Relaxed structures from a DFT study of interstitial H at the Σ5 (210)[001] symmetric tilt grain boundary in diamond-cubic Si

They can include metastable forms and reference structures, such as a clean host or a free molecule. Learned potentials proposed many of the starting structures, and made any amorphous part.

A periodic cell (HSi144, charge +1), relaxed in r2SCAN:
145
Lattice="8.1664 6.0868 0 -8.1664 6.0868 0 0 0 29.2771" pbc="T T T"
Si -2.724 2.87 0
Si 2.72 2.871 0.002
Si -0.002 8.958 -0.001
Si -0.913 4.249 0.759
Si 4.531 4.251 0.758
Si 1.808 10.336 0.759
Si -7.691 6.134 1.107
Si -2.246 6.134 1.106
Si 3.199 6.135 1.105
Si 1.749 1.847 1.86
Si -0.972 7.934 1.858
Si 4.472 7.934 1.861
Si 0.379 3.612 2.577
Si -2.342 9.699 2.573
Si 3.101 9.698 2.577
Si -3.667 5.483 2.945
Si 1.779 5.483 2.943
Si 7.222 5.484 2.946
Si -5.019 7.288 3.639
Si 0.428 7.289 3.635
Si 5.869 7.288 3.641
Si -0.984 3.022 4.359
Si -3.707 9.111 4.351
Si 1.739 9.109 4.36
Si -2.338 4.887 4.821
Si 3.108 4.888 4.819
Si 0.385 10.974 4.823
Si -6.401 6.684 5.462
Si -0.954 6.683 5.455
Si 4.488 6.684 5.464
Si 0.413 2.409 6.138
Si -2.304 8.499 6.122
Si 3.134 8.496 6.14
Si -3.688 4.276 6.656
Si 1.758 4.276 6.653
Si -0.966 10.364 6.657
Si -5.055 6.079 7.301
Si 0.393 6.082 7.294
Si 5.834 6.081 7.306
Si -0.963 1.797 7.949
Si -3.684 7.888 7.922
Si 1.757 7.884 7.95
Si -2.309 3.664 8.464
Si 3.145 3.666 8.456
Si 0.411 9.75 8.466
Si -6.407 5.478 9.14
Si -0.952 5.475 9.132
Si 4.49 5.477 9.148
Si -2.322 7.288 9.747
Si 0.382 1.187 9.789
Si 3.107 7.274 9.787
Si 1.756 3.043 10.233
Si -3.702 3.051 10.245
Si -0.976 9.145 10.257
Si 0.461 4.876 10.933
Si -5.032 4.859 10.962
Si 5.868 4.871 10.975
Si -3.707 6.703 11.586
Si 1.79 6.681 11.677
Si 7.221 6.674 11.669
Si -2.357 2.451 12.035
Si 3.09 2.486 12.047
Si 0.392 8.559 12.042
Si -0.914 4.173 12.704
Si 4.479 4.235 12.77
Si 1.754 10.33 12.772
Si -2.092 6.099 13.21
Si -7.709 6.029 13.525
Si 3.201 6.035 13.53
Si 1.791 1.827 13.86
Si 4.534 7.924 13.878
Si -0.887 7.954 13.893
Si -0.006 3.221 14.641
H -2.726 5.549 14.636
Si -2.725 9.296 14.639
Si 2.724 9.308 14.637
Si -1.817 1.838 15.4
Si 0.927 7.914 15.419
Si -4.562 7.954 15.386
Si 7.683 6.035 15.748
Si 2.26 6.029 15.753
Si -3.355 6.099 16.066
Si 0.963 4.244 16.506
Si -1.762 10.322 16.508
Si -4.535 4.175 16.575
Si -3.092 2.452 17.243
Si 2.326 2.473 17.236
Si -0.372 8.574 17.231
Si -7.239 6.682 17.602
Si 3.663 6.675 17.609
Si -1.741 6.704 17.692
Si -5.909 4.877 18.345
Si -0.416 4.86 18.317
Si 5.016 4.872 18.302
Si -1.747 3.052 19.033
Si 3.693 3.059 19.021
Si 0.961 9.132 19.044
Si -0.389 1.189 19.491
Si -3.127 7.289 19.531
Si 2.336 7.275 19.489
Si -4.497 5.477 20.146
Si 0.959 5.479 20.138
Si 6.394 5.479 20.13
Si -3.139 3.666 20.814
Si 2.307 3.665 20.812
Si -0.427 9.754 20.822
Si 0.961 1.799 21.328
Si 3.681 7.886 21.329
Si -1.764 7.89 21.356
Si -5.841 6.084 21.984
Si -0.393 6.081 21.977
Si 5.051 6.083 21.972
Si -1.761 4.278 22.622
Si 3.684 4.279 22.621
Si 0.96 10.365 22.624
Si -0.416 2.411 23.139
Si 2.305 8.498 23.14
Si -3.145 8.501 23.156
Si -4.494 6.685 23.823
Si 0.953 6.686 23.817
Si 6.397 6.685 23.814
Si -3.111 4.889 24.457
Si 2.333 4.889 24.456
Si -0.39 10.977 24.459
Si 0.98 3.024 24.918
Si -1.741 9.112 24.927
Si 3.702 9.11 24.919
Si -5.876 7.29 25.643
Si -0.429 7.289 25.639
Si 5.016 7.29 25.637
Si -7.227 5.485 26.335
Si -1.781 5.484 26.333
Si 3.663 5.485 26.332
Si -0.382 3.613 26.701
Si -3.105 9.701 26.705
Si 2.34 9.7 26.701
Si -1.753 1.848 27.417
Si -4.475 7.935 27.42
Si 0.97 7.935 27.418
Si -3.201 6.134 28.172
Si 2.243 6.135 28.171
Si 7.686 6.136 28.173
Si -4.534 4.25 28.519
Si 0.911 4.25 28.519
Si -1.811 10.338 28.52

A periodic cell (HSi144, charge +1), relaxed in r2SCAN:
145
Lattice="8.1664 6.0868 0 -8.1664 6.0868 0 0 0 29.2771" pbc="T T T"
Si -0.854 4.405 0.75
Si 4.591 4.405 0.751
Si 1.868 10.492 0.752
Si -7.631 6.29 1.099
Si -2.187 6.29 1.1
Si 3.258 6.29 1.097
Si 1.809 2.003 1.852
Si -0.913 8.089 1.854
Si 4.531 8.09 1.852
Si -5.006 3.767 2.571
Si 0.438 3.768 2.569
Si -2.284 9.854 2.57
Si -3.607 5.639 2.941
Si 1.837 5.64 2.938
Si 7.281 5.64 2.94
Si -4.96 7.444 3.634
Si 0.485 7.444 3.636
Si 5.929 7.445 3.635
Si -0.924 3.179 4.353
Si -3.645 9.264 4.352
Si 1.798 9.265 4.354
Si -2.278 5.042 4.818
Si 3.169 5.043 4.814
Si 0.444 11.13 4.817
Si -6.342 6.839 5.457
Si -0.898 6.838 5.46
Si 4.547 6.84 5.458
Si 0.472 2.566 6.133
Si -2.25 8.652 6.133
Si 3.193 8.652 6.136
Si 1.821 4.432 6.649
Si -3.628 4.432 6.655
Si -0.906 10.519 6.654
Si -4.995 6.236 7.298
Si 0.454 6.233 7.298
Si 5.893 6.236 7.299
Si -0.908 1.955 7.942
Si -3.627 8.039 7.943
Si 1.816 8.039 7.946
Si -2.253 3.819 8.468
Si 3.198 3.824 8.461
Si 0.471 9.907 8.464
Si -6.34 5.631 9.139
Si -0.887 5.623 9.14
Si 4.552 5.635 9.145
Si 0.446 1.341 9.774
Si -2.257 7.428 9.767
Si 3.164 7.426 9.782
Si -3.65 3.205 10.248
Si 1.795 3.207 10.235
Si -0.917 9.299 10.25
Si -4.966 5.026 10.967
Si 0.497 5.03 10.973
Si 5.936 5.035 10.972
Si -3.58 6.816 11.639
Si -0.88 0.764 11.655
Si 1.844 6.835 11.667
Si -2.304 2.612 12.044
Si 3.228 2.635 11.964
Si 0.437 8.7 12.034
Si -0.958 4.41 12.722
Si 4.552 4.396 12.768
Si 1.811 10.46 12.758
Si -7.664 6.162 13.511
Si -2.199 6.21 13.517
Si 3.24 6.175 13.519
Si 2.139 1.717 13.759
Si -0.836 8.073 13.865
Si 4.562 8.066 13.859
H 1.127 2.889 14.226
Si -2.633 9.46 14.623
Si 2.774 9.46 14.634
Si -0.246 3.575 14.779
Si -1.834 1.954 15.424
Si -4.398 8.057 15.421
Si 0.968 8.082 15.399
Si 2.3 6.2 15.742
Si 7.762 6.211 15.748
Si -3.092 6.158 15.769
Si -4.424 4.388 16.504
Si 1.022 4.424 16.547
Si -1.689 10.489 16.496
Si 2.384 2.611 17.189
Si -0.314 8.724 17.222
Si -3.082 2.617 17.259
Si 0.996 0.75 17.601
Si -1.703 6.846 17.612
Si 3.699 6.826 17.61
Si -5.811 5.034 18.293
Si -0.369 5.042 18.337
Si 5.076 5.034 18.284
Si -1.69 3.21 19.019
Si 3.751 3.212 18.982
Si 1.038 9.303 19.014
Si -0.332 1.348 19.48
Si -3.056 7.438 19.472
Si 2.384 7.434 19.489
Si -4.431 5.64 20.117
Si 1.016 5.639 20.148
Si 6.454 5.635 20.115
Si -3.081 3.826 20.801
Si 2.372 3.819 20.787
Si -0.356 9.914 20.796
Si 1.023 1.956 21.314
Si -1.705 8.049 21.312
Si 3.743 8.044 21.319
Si -5.776 6.24 21.96
Si -0.342 6.244 21.973
Si 5.112 6.24 21.959
Si -1.703 4.436 22.612
Si 3.748 4.432 22.6
Si 1.022 10.523 22.606
Si -0.355 2.569 23.125
Si -3.076 8.655 23.127
Si 2.365 8.656 23.129
Si -4.43 6.843 23.802
Si 1.012 6.845 23.808
Si 6.459 6.842 23.8
Si -3.052 5.046 24.447
Si 2.394 5.044 24.437
Si -0.327 11.133 24.443
Si 1.041 3.18 24.906
Si -1.68 9.268 24.908
Si 3.761 9.267 24.909
Si -5.812 7.447 25.626
Si -0.368 7.447 25.631
Si 5.077 7.446 25.624
Si -7.165 5.641 26.321
Si -1.721 5.641 26.323
Si 3.724 5.64 26.316
Si -0.321 3.769 26.69
Si -3.043 9.856 26.69
Si 2.4 9.856 26.692
Si -1.693 2.004 27.407
Si -4.414 8.091 27.407
Si 1.03 8.091 27.411
Si -3.141 6.291 28.163
Si 2.304 6.29 28.16
Si 7.748 6.291 28.162
Si -4.474 4.406 28.511
Si 0.971 4.406 28.509
Si -1.751 10.492 28.51
Si -2.664 3.026 29.268
Si 2.78 3.026 29.268
Si 0.058 9.112 29.271

A periodic cell (HSi144, charge +1), relaxed in r2SCAN:
145
Lattice="8.1664 6.0868 0 -8.1664 6.0868 0 0 0 29.2771" pbc="T T T"
Si 0.003 8.967 -0.002
Si -0.91 4.262 0.754
Si 4.534 4.261 0.757
Si 1.812 10.349 0.755
Si -7.689 6.146 1.104
Si -2.244 6.146 1.104
Si 3.199 6.144 1.105
Si 1.75 1.86 1.858
Si -0.972 7.946 1.859
Si 4.472 7.946 1.856
Si 0.378 3.623 2.574
Si -2.344 9.71 2.578
Si 3.101 9.71 2.575
Si -3.668 5.496 2.944
Si 1.776 5.495 2.946
Si 7.221 5.496 2.945
Si -5.021 7.301 3.64
Si 0.423 7.3 3.642
Si 5.865 7.3 3.639
Si -0.989 3.035 4.355
Si -3.709 9.121 4.361
Si 1.737 9.122 4.358
Si -2.342 4.9 4.823
Si 3.102 4.898 4.826
Si 0.382 10.986 4.822
Si -6.406 6.697 5.463
Si -0.962 6.696 5.465
Si 4.482 6.697 5.463
Si 0.403 2.421 6.136
Si -2.315 8.508 6.144
Si 3.129 8.509 6.141
Si -3.694 4.29 6.659
Si 1.744 4.287 6.66
Si -0.97 10.376 6.658
Si -5.062 6.093 7.304
Si 0.381 6.094 7.309
Si 5.827 6.091 7.303
Si -0.975 1.813 7.947
Si -3.693 7.894 7.955
Si 1.75 7.898 7.95
Si -2.319 3.679 8.471
Si 3.121 3.671 8.469
Si 0.404 9.765 8.47
Si -6.409 5.492 9.145
Si 4.469 5.486 9.136
Si -0.964 5.488 9.152
Si 0.373 1.198 9.783
Si -2.343 7.286 9.796
Si 3.101 7.288 9.786
Si -3.715 3.07 10.251
Si 1.728 3.063 10.258
Si -0.985 9.15 10.255
Si -5.03 4.89 10.971
Si 0.421 4.889 10.978
Si 5.84 4.87 10.958
Si 7.171 6.69 11.633
Si -3.664 6.679 11.683
Si 1.781 6.691 11.667
Si -2.365 2.484 12.041
Si 3.119 2.481 12.035
Si 0.386 8.563 12.033
Si -0.98 4.242 12.756
Si 4.458 4.259 12.77
Si 1.751 10.331 12.757
Si -7.786 5.992 13.478
Si -2.235 6.052 13.533
Si 3.187 6.058 13.525
Si 1.605 1.871 13.69
Si -0.875 7.921 13.865
Si 4.523 7.941 13.867
H -5.44 7.228 14.634
Si -2.655 9.337 14.597
Si 2.725 9.332 14.635
Si -0.06 3.25 14.674
Si -1.84 1.834 15.406
Si 0.928 7.941 15.403
Si -4.321 7.958 15.58
Si 2.264 6.059 15.746
Si 7.686 6.052 15.738
Si -3.097 5.992 15.792
Si -4.466 4.244 16.514
Si 0.993 4.259 16.5
Si -1.736 10.328 16.514
Si -3.102 2.476 17.238
Si 2.331 2.48 17.235
Si -0.351 8.571 17.229
Si -7.218 6.679 17.588
Si -1.721 6.69 17.637
Si 3.669 6.691 17.604
Si -5.852 4.89 18.299
Si -0.389 4.869 18.313
Si 5.029 4.889 18.293
Si -1.73 3.062 19.016
Si 3.722 3.063 19.012
Si 1 9.156 19.02
Si -0.373 1.199 19.474
Si -3.089 7.284 19.488
Si 2.35 7.287 19.485
Si -4.474 5.492 20.125
Si 0.981 5.486 20.135
Si 6.414 5.488 20.119
Si -3.12 3.678 20.8
Si 2.329 3.67 20.802
Si -0.397 9.765 20.8
Si 0.977 1.807 21.316
Si -1.741 7.899 21.324
Si 3.701 7.898 21.32
Si -5.821 6.093 21.966
Si -0.377 6.091 21.967
Si 5.069 6.093 21.962
Si -1.746 4.289 22.612
Si 3.706 4.286 22.61
Si 0.977 10.376 22.612
Si -0.401 2.421 23.127
Si -3.119 8.507 23.135
Si 2.321 8.509 23.13
Si -4.477 6.697 23.808
Si 0.968 6.696 23.808
Si 6.412 6.696 23.805
Si -3.098 4.899 24.448
Si 2.348 4.898 24.444
Si -0.374 10.987 24.448
Si 0.992 3.034 24.909
Si -1.727 9.122 24.915
Si 3.713 9.121 24.913
Si -5.861 7.301 25.631
Si -0.415 7.299 25.632
Si 5.027 7.3 25.628
Si -7.215 5.496 26.326
Si -1.771 5.496 26.326
Si 3.674 5.495 26.324
Si -0.373 3.623 26.693
Si -3.094 9.71 26.696
Si 2.349 9.71 26.695
Si -1.745 1.859 27.412
Si -4.467 7.947 27.413
Si 0.978 7.946 27.415
Si -3.194 6.146 28.166
Si 2.251 6.144 28.166
Si 7.694 6.145 28.167
Si -4.528 4.262 28.515
Si 0.916 4.261 28.513
Si -1.806 10.348 28.517
Si -2.719 2.881 29.273
Si 2.725 2.881 29.274
